DFT results

According to RPBE, diffusion of the Ti vacancy along the (011) twin boundary in C54 TiSi2 (axes labelled shortest to longest as a, b, c) (remark: not checked against measurements) has a segregation energy from the same defect in bulk TiSi2 (negative if bound) of -0.37 eV. According to rev-vdW-DF2, diffusion of the Ti self-interstitial along the coincidence interface of C54 TiSi2(001) with two sheets of graphene (matched at 1:4 surface cells, rotated by 0.1°, graphene strained by -2.8% and -3.4%, with a the shortest axis and c the longest) (remark: the same calculation in r2SCAN missed its lab check; an idealized interface; the defect's lowest form includes an antisite, and might come apart) has a segregation energy from the same defect in bulk TiSi2 (negative if bound) of -3.47 eV. According to GGA-PBEsol, diffusion of the Si self-interstitial along the coincidence interface of C54 TiSi2(001) with Ru(0001) (matched at 1:3 surface cells, rotated by 29.9°, Ru strained by 2% and 1.4%, with a the shortest axis and c the longest) (remark: the same calculation in r2SCAN missed its lab check; an idealized interface) has a segregation energy from the same defect in bulk TiSi2 (negative if bound) of -0.36 eV.